Simulation summary

Cu3NbS2Te2 (Cmm2), neutral Nb vacancy, 32-atom cell by DFT (r2SCAN) => maximum host-atom displacement Δr_max 0.377 Å
MgPb2S3 (Immm) by DFT (r2SCAN) => CBM effective mass 0.27 m₀
Sn4TeS7, two-dimensional crystal by AM05 (remark: doubtful) => ionisation energy 6.29 eV
LaScSe2(11-20) (R-3m), 7.9 Å film by hybrid DFT (HSE06) => density of states within about 0.2 eV of the Fermi energy 0.491 states/eV per atom